Task: estimate the DFT-HSE06 result for the (101) surface of anti-Ruddlesden-Popper Sr4P2O in I4/mmm (ending in half a plane of SrO over Sr, from the bulk band edges).
Answer: E_vac − E_CBM 0.8 eV